Computed values

| Compound | Space group | System | Method | Remark | Result |
|---|---|---|---|---|---|
| cubic Cu | Fm-3m, #225 | Mo randomly substituted for Cu, 2.9 defects per 100 lattice sites, initialized ferromagnetically | r2SCAN on PBEsol geometries | this functional tends to overestimate metals' moments; relaxed without spin | density of states at the Fermi level 0.34 states/(eV atom) |
| Si2N2O | Cmc21 | Al on Si's site next to N on O's site, charge 0, spin 1, about C1 symmetry, nucleus: Si with 4 N at 1.69 to 1.75 Å, 1.75 Å from the atom with the most spin | PBEsol on HSE06 geometries | the isotropic part lacks core polarization | isotropic ²⁹Si hyperfine coupling a 22.2 MHz; axial ²⁹Si hyperfine coupling b (A∥ = a + 2b) -0.40 MHz |
| substitutional Si on the Sn site in freestanding SnO monolayer | - | - | r2SCAN+rVV10 with spin–orbit coupling | the same atoms are lower as another defect; an unsure charge correction; such values missed their lab check | transition level above valence band (-1/-2) 3.53 eV; transition level below conduction band (-1/-2) -0.12 eV; transition level relative to the vacuum level (-1/-2) -2.33 eV |
| cubic Mo | Im-3m, #229 | substitutional-interstitial Mg-C pair (Mg on the Mo site), separated by 2.24 Å, 4 host atoms adjacent to both, 5 Mo around C, 108-site supercell | PBEsol on rescaled r2SCAN geometries | not checked against measurements; the interaction reaches far, so further shells and periodic images may matter | binding energy (positive if they attract) 0.094 eV |
| ordered Hf$_{0.5}$Zr$_{0.5}$O$_{2}$ | Pc, #7 | Sc–Sr defect pair ($\mathrm{Sc_{Hf}}$–$\mathrm{Sr_{Hf}}$), polar orthorhombic phase, Hf and Zr in alternate (001) planes, charge 0, spin 1/2, about C1 symmetry, nucleus: O with 1 O at 2.08 Å, 1 Hf at 2.10 Å, 1 Zr at 2.12 Å and 1 Sr at 2.32 Å, with the most spin | PBEsol on HSE06 geometries | a lower, rearranged state exists | isotropic ¹⁷O hyperfine coupling a -37.9 MHz; axial ¹⁷O hyperfine coupling b (A∥ = a + 2b) -79.4 MHz; quadrupole coupling eQVzz/h of ¹⁷O -7.55 MHz; net spin on the atom (in its Voronoi cell) 0.505 electrons |
| adsorbed Bi monomer at a type-B step (triangular microfacet) on Hf(0001) | - | - | RPBE | the program warned about an electronic state | energy at the step's foot relative to the terrace -0.445 eV |
| SiGe (F-43m) with Be on 3.12% of the Si sites (7.3×10²⁰ cm⁻³) | - | ordered alloy, periodic array of neutral dopants, at the undoped r2SCAN lattice, no spin-orbit coupling | LAK on r2SCAN geometries | not checked against measurements | Fermi level below the valence band edge (undoped host with as many holes in rigid bands) 0.442 eV; density of states at the Fermi level (undoped host with as many holes in rigid bands) 5.6e+21 per eV per cm³ |
| wurtzite AlN | P6$_{3}$mc, #186 | Co at the Al position, charge -2, spin 1, about C1 symmetry, nucleus: Al with 4 N at 1.81 to 1.92 Å, 3.02 Å from the atom with the most spin | PBEsol on HSE06 geometries | - | quadrupole coupling eQVzz/h of ²⁷Al -7.07 MHz; net spin on the atom (in its Voronoi cell) -0.003 electrons |
| B4 ZnO | - | Pt at the Zn position, net magnetization 2 μB (q = +2), 1 μB (q = +1) | DD-r2SCAN | the spin is unsure; the carrier changes its orbital on the way; such barriers missed their lab check, and real ones can be far lower | Marcus capture barrier (electron capture at charge +2) 0.45 eV; classical capture barrier from the configuration-coordinate curves (hole capture at charge +1) 0.02 eV; Marcus capture barrier (hole capture at charge +1) 0.00 eV |
| clean InN (11-20) | - | reaction Ga(CH3)3(g) → Ga(CH3)2* + CH3* (dissociative adsorption; Ga(CH3)2 goes to the N atom and CH3 to the In atom) at two bonded surface atoms (bare In and bare N), periodic surface cell, 1.40 nm² | ωB97M-V//r2SCAN+rVV10 | not checked against measurements | adsorption energy before reaction (negative if bound) -2.04 eV; reaction energy (from the separated reactants to the product) -2.32 eV |
| C diffusion into the Si-terminated C49-TiSi$_{2}$(021) surface | - | axes a < c < b, 1.2 C atoms/nm², from its most stable site up to 2.37 Å deep to that 2.37 to 4.73 Å deep | rev-vdW-DF2 | not checked against measurements; the real surface would probably be partly covered by its own adatoms; a lower route may have been missed; not the effective barrier, as the route passes a lower minimum that would trap the atom | energy of the saddle point relative to the starting site (without zero-point energy) 2.63 eV |
| undercoordinated C atom substituting for Si in the topmost layer and bonded only to three C near the boundary between SiO$_{2}$ and the polar faces of 4H-SiC (model 4) | - | 0.9 Å into the 4H-SiC from interface 1, the Si face, (0001), of 4H-SiC against SiO2, total charge -1, reaction: C-H → bare C + H in a nearby bond | HSE | one path at one site in one model; the bonds that change differ from those named; this method missed its lab check | energy of the transition state relative to the neutral passivated site alone and an electron at the conduction edge of 4H-SiC 5.01 eV |
| (101)-oriented alpha-cristobalite SiO$_{2}$ with 4.9 Q3 Si-OH surface sites per nm² | - | band of the Si-O stretch of OH bonded to Si (mixed with the bend of OH bonded to Si; motion of the slab's own bonds; the higher in wavenumber of 2 such; 2 modes per cell) at the reacting site before the step O-SiMe3* + AlMe2(OiPr) → O-AlMe(OiPr)* + SiMe4 (earlier: SiMe3(NMe2) binds at O-H and loses NMe2 as HNMe2), supercell cross-section 1.6 nm² | rev-vdW-DF2 | such values missed their lab check in r2SCAN+rVV10 | harmonic wavenumber (intensity-weighted mean) 947 cm-1 |
| decomposition of surface-bound RhCl(CO)$_{2}$ to surface-bound Rh(CO)$_{2}$ and Cl on Si-terminated MnP-type RhSi(011) (b < a < c) bearing a H precoverage of 12.6 per nm² | - | cell cross-section 1.58 nm^2 | harmonic transition-state theory on rev-vdW-DF2 | this method missed its lab check on clean surfaces' barriers; the layer rearranges into a higher form than its reference, and a lower one may exist; it may split as it lands; may be too fast, as any rise to the separated fragments isn't counted | log10 of the forward rate constant in s⁻¹ (200 °C) 8.7; log10 of the forward rate constant in s⁻¹ (300 °C) 9.4; log10 of the forward rate constant in s⁻¹ (400 °C) 9.8 |
| interstitial H in amorphous In-Sn oxide (In:Sn = 9:1) | - | 18 sampled sites that can trap electrons, Fermi level at the conduction band minimum | DD-PBE0 | a learned potential made the glass; not checked against measurements | share of sites whose stable charge is +1 100 % |
| Al(111) (clean surface) | - | F atom (bonded to W; F-W 1.84 Å; one of 2 alike) of intact adsorbed WF6, adsorption density 0.91 nm⁻² | r2SCAN ΔSCF on r2SCAN+rVV10 geometries | its lab check passed, but had no case like this; partly dissociated, with a bond stretched by over 18%; at best metastable, as a reacted form is lower | core-level F 1s binding energy (from the Fermi level, calibrated to one measured line) 684.36 eV |